Simulation summary

When the model's 3 O atoms bonded to two Hf and one Si in the amorphous SiO2 on the channel's upper face in a stack of HfO2/SiO2 on Si(001) (model 2) is calculated with PBEsol on HSE06 geometries (remark: atoms' shifts narrowly missed their lab check; one small model of the interface), the mean initial-state O 1s binding energy relative to its average within the amorphous SiO2 film on the top face of the channel is 0.20 eV, the lowest initial-state O 1s chemical shift referenced to the average binding energy in the interior of the amorphous SiO2 on the upper channel surface is 0.04 eV and the highest O 1s binding energy shift neglecting final-state effects, measured from the average line inside the amorphous SiO2 atop the channel is 0.40 eV.
We ran r²SCAN on the 12 O atoms (those within 4 Å of the defect) at an O vacancy holding one H (charge +1; as H on metal; the missing O was bonded to 1 In and 3 Zn; nearest metals In at 2.0 Å, Zn at 2.1 Å, Zn at 2.2 Å, Zn at 2.7 Å and Zn at 3.2 Å) in amorphous In-Ga-Zn-O (In:Ga:Zn = 3:1:1) (remark: not checked against measurements; a learned potential made the glass; without the cell's charged background, about 0.2 eV higher per unit of positive charge) and found that its initial-state contribution to the mean oxygen 1s binding-energy shift from the same atoms in the absence of the defect is 0.14 eV.
We ran r²SCAN on the 12 O atoms (those within 4 Å of the defect) at an O vacancy holding one H (charge -1; as H on metal; the missing O was bonded to 1 In, 1 Ga and 1 Zn; nearest metals Ga at 1.8 Å, Zn at 2.1 Å, In at 2.6 Å, Zn at 2.7 Å and Zn at 3.3 Å) in amorphous form of InGaZnO4 (remark: not checked against measurements; a learned potential made the glass; it may ionize in a larger cell; metals trap two of the electrons, and in HSE06 such forms are almost never as stable as charge +1; includes a lasting rearrangement of the glass; without the cell's charged background, about 0.2 eV higher per unit of positive charge) and found that its initial-state contribution to the mean oxygen 1s binding-energy shift from the same atoms in the absence of the defect is -0.07 eV.
We ran r²SCAN on the 13 O atoms (those within 4 Å of the defect) at an O vacancy (charge 0; the missing O was bonded to 2 In and 1 Ga; nearest metals In at 1.6 Å, In at 1.8 Å, Ga at 2.8 Å, In at 3.2 Å and In at 3.9 Å) in amorphous In-Ga-Zn-O (In:Ga:Zn = 4:1:1) (remark: not checked against measurements; a learned potential made the glass; includes a lasting rearrangement of the glass) and found that its initial-state contribution to the mean oxygen 1s binding-energy shift from the same atoms in the absence of the defect is 0.02 eV.
We ran r²SCAN on the 10 non-hydroxyl O atoms (those within 4 Å of the defect) at interstitial H (charge -1; as a hydroxyl; nearest metals Zn at 2.3 Å, Zn at 2.3 Å, Zn at 2.4 Å, Zn at 2.5 Å and Zn at 2.7 Å) in amorphous indium zinc oxide with an atomic In:Zn ratio of 1:3 (remark: not checked against measurements; a learned potential made the glass; it may ionize in a larger cell; metals trap two of the electrons, and in HSE06 such forms are almost never as stable as charge +1; includes a lasting rearrangement of the glass; without the cell's charged background, about 0.2 eV higher per unit of positive charge) and found that its initial-state contribution to the mean oxygen 1s binding-energy shift from the same atoms in the absence of the defect is -0.14 eV.
We ran r²SCAN on the 11 non-hydroxyl O atoms (those within 4 Å of the defect) at interstitial H (charge +1; as a hydroxyl; nearest metals Zn at 2.4 Å, In at 2.6 Å, In at 2.6 Å, Ga at 2.9 Å and Ga at 3.0 Å) in amorphous In-Ga-Zn-O (In:Ga:Zn = 1:2:1) (remark: not checked against measurements; a learned potential made the glass; without the cell's charged background, about 0.2 eV higher per unit of positive charge) and found that its initial-state contribution to the mean oxygen 1s binding-energy shift from the same atoms in the absence of the defect is 0.09 eV.
When the 12 O atoms (those within 4 Å of the defect) at interstitial H (charge -1; as H on metal; nearest metals In at 1.9 Å, In at 1.9 Å, In at 2.5 Å, In at 2.8 Å and Zn at 3.3 Å) in amorphous In-Ga-Zn-O (In:Ga:Zn = 5:1:3) is calculated with r²SCAN (remark: not checked against measurements; a learned potential made the glass; usually not the lowest form at this charge; without the cell's charged background, about 0.2 eV higher per unit of positive charge), the initial-state contribution to the mean oxygen 1s binding-energy shift from the same atoms in the absence of the defect is -0.16 eV.
When the 14 O atoms (those within 4 Å of the defect) at an O vacancy holding one H (charge +1; as H on metal; the missing O was bonded to 4 In; nearest metals In at 2.2 Å, In at 2.3 Å, In at 2.4 Å, In at 2.5 Å and In at 3.7 Å) in amorphous indium gallium oxide with an atomic In:Ga ratio of 1:1 is calculated with r²SCAN (remark: not checked against measurements; a learned potential made the glass; without the cell's charged background, about 0.2 eV higher per unit of positive charge), the initial-state contribution to the mean oxygen 1s binding-energy shift from the same atoms in the absence of the defect is 0.08 eV.
When the 12 O atoms (those within 4 Å of the defect) at an O vacancy (charge 0; the missing O was bonded to 3 In; nearest metals In at 1.9 Å, In at 2.4 Å, In at 3.1 Å, In at 3.7 Å and In at 3.8 Å) in amorphous form of In2O3 is calculated with r²SCAN (remark: not checked against measurements; a learned potential made the glass; the structure isn't a minimum in HSE06; it may ionize in a larger cell; includes a lasting rearrangement of the glass), the initial-state contribution to the mean oxygen 1s binding-energy shift from the same atoms in the absence of the defect is -0.06 eV.
When the 12 O atoms (those within 4 Å of the defect) at interstitial H (charge -1; as H on metal; nearest metals Ga at 1.7 Å, Ga at 2.0 Å, Ga at 2.2 Å, Ga at 2.7 Å and Ga at 2.9 Å) in amorphous gallium zinc oxide with an atomic Ga:Zn ratio of 5:1 is calculated with r²SCAN (remark: not checked against measurements; a learned potential made the glass; usually not the lowest form at this charge; without the cell's charged background, about 0.2 eV higher per unit of positive charge), the initial-state contribution to the mean oxygen 1s binding-energy shift from the same atoms in the absence of the defect is -0.13 eV.
When the model's 2 O atoms bonded to two Si in the amorphous HfO2 in a stack of amorphous HfO2 and amorphous SiO2 between TiN(001) electrodes with 1.7 more O per nm² is calculated with PBEsol on r2SCAN geometries (remark: atoms' shifts narrowly missed their lab check; one small model of the interface; the shift's zero is unsure by a few tenths of an eV), the average initial-state O 1s core-level shift relative to the mean line in amorphous HfO2 3 to 5.5 Å from the metal is 0.15 eV, the lowest initial-state O 1s chemical shift referenced to the mean peak position in amorphous HfO2 between 3 and 5.5 Å from the metal is -0.25 eV and the maximum initial-state O 1s binding energy minus the mean value in the amorphous HfO2 layer 3–5.5 Å from the metal is 0.56 eV.
We ran r²SCAN on the 13 O atoms (those within 4 Å of the defect) at an O vacancy holding one H (charge +1; as H on metal; the missing O was bonded to 2 In and 1 Ga; nearest metals In at 2.1 Å, In at 2.4 Å, Zn at 2.6 Å, Ga at 2.7 Å and Zn at 3.1 Å) in amorphous In-Ga-Zn oxide (In:Ga:Zn = 2:1:1) (remark: not checked against measurements; a learned potential made the glass; without the cell's charged background, about 0.2 eV higher per unit of positive charge) and found that its initial-state contribution to the mean oxygen 1s binding-energy shift from the same atoms in the absence of the defect is 0.07 eV.